{"formula": "rhombohedral ordered Ga0.5Al0.5N", "sg": "No. 160", "xc": "PBE", "volume [Å^3/atom]": 11.2}
{"formula": "tetragonal Nb2ZrCN2", "sg": "No. 139", "xc": "PBEsol", "volume [Å^3/atom]": 11.2}
{"formula": "tetragonal LiZnBiS4 (lithium zinc bismuth sulfide)", "sg": "No. 82", "case": "external pressure of 0.5 GPa", "xc": "PBE", "volume [Å^3/atom]": 24.6}
{"formula": "rhombohedral IrCo3GeSi3", "sg": "No. 146", "case": "external pressure of 10 GPa", "xc": "PBEsol", "volume [Å^3/atom]": 11.2}